According to DFT-r2SCAN, an O atom (bonded to 1 Ga and 2 Zn; 2.62 Å from the defect) at an O vacancy holding one H (charge +1; as H on metal; the missing O was bonded to 1 In, 1 Ga and 2 Zn; nearest metals Zn at 2.1 Å, Ga at 2.1 Å, In at 2.1 Å, Zn at 2.3 Å and Zn at 3.3 Å) in amorphous InGaZnO4 (remark: such values missed their lab check; a learned potential made the glass) has a ¹⁷O quadrupolar coupling constant C_Q of 4.43 MHz and an EFG tensor asymmetry of 0.57.

According to PBEsol + Boltzmann transport with a constant relaxation time, SrSn3 [R-3m] (r2SCAN structure) (remark: the same calculation in r2SCAN missed its lab check on Hall coefficients for a constant mean free path) has an ordinary low-field Hall coefficient RH for B ∥ a at 295 K (negative for electrons) of 6.06 ×10⁻¹⁰ m³/C, an ordinary weak-field Hall coefficient at 295 K with the field along the c axis (negative for electron-like carriers) of 7.83 ×10⁻¹⁰ m³/C and a direction-averaged ordinary low-field Hall coefficient RH at 295 K (negative for electrons) of 6.65 ×10⁻¹⁰ m³/C.

At the PBEsol + Boltzmann transport with a constant mean free path level, YAuPb [F-43m] (r2SCAN structure) (remark: the same calculation in r2SCAN missed its lab check; its Fermi surface is small, so slight doping could change this greatly; it has a gap, or nearly one, in some functional, so may be no metal; the mean Hall coefficient's sign depends on the scattering that is assumed) shows a weak-field ordinary Hall coefficient at 295 K of -79.0 ×10⁻¹⁰ m³/C.

According to DFT-PBEsol, polar Pca2₁ ZrO2 containing Ca on 9.38% of cation sites together with compensating O-site vacancies on 4.69% of O sites (stress-free, one Zr29Ca3O61 SQS, monodomain, 1 = long axis, 3 = polarization direction with fluorite as the nonpolar reference) (remark: not checked against measurements; the polar phase is strongly distorted; functionals disagree widely) has an e33 piezoelectric coefficient of -0.77 C m⁻².

At the r²SCAN+rVV10 level, w-AlN:Gd with Gd at 33.3% of cation sites (stress-free, Al32Gd16N48 SQS supercell, one configuration) shows an Al effective coordination number of 3.9, a mean bond distance of Al to its bonded neighbours of 1.924 angstrom, a Gd effective coordination number of 4.0, a mean bond distance of Gd to its bonded neighbours of 2.259 angstrom, a N effective coordination number of 3.3 and a mean bond distance of N to its bonded neighbours of 1.966 angstrom.

At the r²SCAN + dilute-defect thermodynamics level, V_{Si} in tetragonal W5Si3 [I4/mcm] (multiplicity 4, site-symmetry group 422) (remark: this method missed its lab check on diffusion in compounds) shows an apparent defect formation energy at 300 °C, stoichiometric composition of 0.74 eV, an effective defect formation energy E_f,eff from the local Arrhenius slope of concentration at 300 °C, off-stoichiometric with 0.2 at.% excess Si of 1.58 eV and an effective defect formation energy E_f,eff from the local Arrhenius slope of concentration at 300 °C, off-stoichiometric with 0.2 at.% excess W of 0.43 eV.

At the rev-vdW-DF2//r²SCAN+rVV10 level, tricarbonyl(2,3-dimethylbutadiene)ruthenium adsorbed on a full inhibitor layer of butylphosphonic acid (bound by BuPO3H2 → PC4H10O3* + ½ H2; 5.6 per nm²) on clean (100)-oriented TiN surface (1.78 nm² surface unit cell) (remark: not checked against measurements) shows an adsorption energy of the intact molecule, negative when bound of -0.39 eV.

According to DFT-r2SCAN, a Ge vacancy near the interface of SiO2 on Si0.75Ge0.25(001) strained to Si (2.1 Å into the Si0.75Ge0.25 from interface 1, at a site bonded to 1 Ge + 3 Si, Fermi level at the VBM of Si0.75Ge0.25, against Ge) (remark: one site in one model; a lower state of another sort isn't counted; not checked against measurements) has a ΔHf (q = -1) of 2.40 eV.

According to DFT-r2SCAN, an O atom (bonded to 2 In and 1 Ga; 2.46 Å from the defect) at an O vacancy (charge +2; the missing O was bonded to 1 In, 2 Ga and 1 Zn; nearest metals In at 2.2 Å, Ga at 2.2 Å, Ga at 2.4 Å, Zn at 3.1 Å and Ga at 3.2 Å) in amorphous In-Ga-Zn oxide (In:Ga:Zn = 4:2:3) (remark: such values missed their lab check; a learned potential made the glass; the structure isn't a minimum in HSE06) has a ¹⁷O quadrupolar coupling constant C_Q of 5.68 MHz and an EFG tensor asymmetry of 0.38.

According to RPBE-D3//r²SCAN+rVV10, trimethylaluminium on clean Cu2O(111) (adsorbed without dissociation, 0.81/nm²) (remark: not checked against measurements; counts from the monomer, though the vapour can be largely dimers; at best metastable, as a reacted form is lower in r2SCAN+rVV10) has an E_ads (negative for stable adsorption) of -2.35 eV.

According to r²SCAN+rVV10, a vdW stack of 4 WS2 monolayers in AbA/BcB/AbA/BaB registry (sites labeled bottom to top, uppercase for anions and lowercase for cations) (remark: not checked against measurements) has an interlayer E_bind (per interface) of 22.34 meV/Å^2, an electrostatic potential of the top vacuum region relative to the bottom one of 0.9 mV and an OOP 2D polarization (positive when pointing up) of 0.008 pC/m.

At the rev-vdW-DF2 level, the reaction Ti(N(CH3)2)2* + H* → Ti(N(CH3)2)* + HN(CH3)2* on Si/Ti-terminated Ti5Si3(0001) (remark: the program warned about an electronic state; the saddle is only one stage's, and another may be higher; DFT didn't follow the whole path) shows a d(Ti–N) at the transition state for the bond being cleaved of 2.23 angstrom, a length of the forming N-H bond in the transition state of 1.33 angstrom, an absolute value of the transition-state imaginary frequency, frozen slab of 1173 cm^-1, a transition-state net Bader charge of the adsorbate of 0.12 e and a change in forward activation energy on including zero-point energy of 0.02 eV.

At the DD-PBE0 level, an interstitial O2 molecule in amorphous In-Zn oxide (In:Zn = 1:3) (at a site beside a void where it rests at charge 0 as a triplet O2 molecule, with O bonded to no metal, and O bonded to no metal) (remark: a learned potential made the glass; not checked against measurements, and a related check on crystals missed; one site in one model) shows an effective electron–electron correlation energy U of -0.07 eV.

At the r²SCAN-D4//ωB97X-D3(BJ) level, gaseous Ga(acac) (name: (acetylacetonato)gallium) (remark: not checked against measurements) shows an ionization energy without geometry relaxation of 8.38 eV, an adiabatic ionisation energy of 7.77 eV, an adiabatic electron affinity EA_ad of 0.38 eV and an anion vertical detachment energy of 0.65 eV.

According to r²SCAN+rVV10, a 5-atom Al cluster on Cu(111) (lowest heaped or upright form) has a smallest Al-Al separation within the cluster of 2.61 angstrom, a minimum distance to surface Cu atoms of 2.36 angstrom, a Q_Bader of the cluster of 3.07 e, a cluster net spin magnetic moment from Hirshfeld analysis of 0.0 μ_B and an adhesion energy of the cluster to the support, without cluster relaxation energy (positive = attractive) of 9.28 eV.

According to PBE0-D3(BJ)/SMD//B3LYP-D4, the Si–N scission of a water-solvated silicon nitride cluster (Si(OH)3-NH2) by HF in combination with the H3O⁺ cation (3 extra explicit H2O, [preassociated etchant] = 1 M, associative mechanism) (remark: this method missed its lab check; the change with temperature is unreliable; ωB97M-V's Si-N barriers are far below those from measured etch rates) has a lg(k/s⁻¹) per bond from Eyring theory at 80 °C and c(preassociated etchant) = 1 mol/L of 8.9.